Within r²SCAN, Y2Pt2In [P4/mbm, tetragonal] is found to have a magnetic moment of 0.00 Bohr magnetons per atom.

Hg3Se2Cl2 [I213, cubic] was studied in r²SCAN+rVV10, where its magnetic moment equals 0.00 Bohr magnetons per atom.

TiMo2AlC2 MAX phase was studied in r²SCAN, where its magnetic moment equals 0.00 Bohr magnetons per atom.

Within r²SCAN, TiRuH [P4/mmm, tetragonal] is found to have a magnetic moment of 0.00 Bohr magnetons per atom.

Within r²SCAN, MnIrGa [I-4m2, tetragonal] is found to have a magnetic moment of 0.00 Bohr magnetons per atom.

Within r²SCAN, Pd2CuH3 [Immm, orthorhombic] is found to have a magnetic moment of 0.00 Bohr magnetons per atom.

Within optB86b-vdW, CCl4 [P-43m, cubic] is found to have a magnetic moment of 0.00 Bohr magnetons per atom.

Within rev-vdW-DF2, α-ZrNI is found to have a magnetic moment of 0.00 Bohr magnetons per atom.

Within r²SCAN, Lu3(BO3)(CO3)3 [R-3c, rhombohedral] is found to have a magnetic moment of 0.00 Bohr magnetons per atom.

BaGe2Br6 [P4/mmm, tetragonal] was studied in r²SCAN+rVV10, where its magnetic moment equals 0.00 Bohr magnetons per atom.

K2SnAs2S6 [P-3, trigonal] was studied in rev-vdW-DF2, where its magnetic moment equals 0.00 Bohr magnetons per atom.

Re2C [P63/mmc, hexagonal] was studied in r²SCAN, where its magnetic moment equals 0.00 Bohr magnetons per atom.

rock-salt LiF was studied in r²SCAN+rVV10, where its magnetic moment equals 0.00 Bohr magnetons per atom.

HfZrN [R3m, rhombohedral] was studied in PBE, where its magnetic moment equals 0.00 Bohr magnetons per atom.

Hf4PdAg [P4/mmm, tetragonal] was studied in r²SCAN, where its magnetic moment equals 0.00 Bohr magnetons per atom.

Within r²SCAN+D4, ThPI [Pmmn, orthorhombic] is found to have a magnetic moment of 0.00 Bohr magnetons per atom.

Within PBE+D3, BiCl [C2/m, monoclinic] is found to have a magnetic moment of 0.00 Bohr magnetons per atom.

CPN3 [R-3c] was studied in HSE06, where its magnetic moment equals 0.00 Bohr magnetons per atom.

Within PBEsol, CsSn2 [P-3m1, trigonal] is found to have a magnetic moment of 0.00 Bohr magnetons per atom.

Within r²SCAN+rVV10, Na2SrSe2 [P-3m1, trigonal] is found to have a magnetic moment of 0.00 Bohr magnetons per atom.

Ba2ThPoO6 [P21/c, monoclinic] was studied in r²SCAN, where its magnetic moment equals 0.00 Bohr magnetons per atom.

Within r²SCAN, CaYbNi2H4 [P4/mmm, tetragonal] (remark: the magnetic order is undecided) is found to have a magnetic moment of 0.00 Bohr magnetons per atom.

ZrPtSn [Pnma, orthorhombic] was studied in r²SCAN, where its magnetic moment equals 0.00 Bohr magnetons per atom.

ScMgPtIn [F-43m, cubic] was studied in PBEsol, where its magnetic moment equals 0.00 Bohr magnetons per atom.

Within r²SCAN+rVV10, ordered TlI0.5Br0.5 [Fm-3m, cubic] is found to have a magnetic moment of 0.00 Bohr magnetons per atom.

Within r²SCAN+U, Li2CuCoO4 [Imma, orthorhombic] is found to have a magnetic moment of 0.00 Bohr magnetons per atom.

Li7Tl [Fm-3m, cubic] was studied in r²SCAN, where its magnetic moment equals 0.00 Bohr magnetons per atom.

NbReO6 [R3, rhombohedral] was studied in vdW-DF-cx, where its magnetic moment equals 0.00 Bohr magnetons per atom.

Within r²SCAN+rVV10, Zr2NH2 [P-3m1] is found to have a magnetic moment of 0.00 Bohr magnetons per atom.

Ba2Bi [I4/mmm] was studied in r²SCAN+rVV10, where its magnetic moment equals 0.31 Bohr magnetons per atom.

Within rev-vdW-DF2, Tl2TaMoS4 [P-6m2, hexagonal] is found to have a magnetic moment of 0.00 Bohr magnetons per atom.

Na2ZnSe2 [I-42d, tetragonal] was studied in r²SCAN, where its magnetic moment equals 0.00 Bohr magnetons per atom.